B3LYP-D4/C-PCM with no outer waters run on aqueous [MoCl(H2O)5]²⁺, octahedral, quartet finished: bond length from Mo to Cl = 2.390 Å, shortest bond length from Mo to water = 2.149 Å, longest bond length from Mo to water = 2.174 Å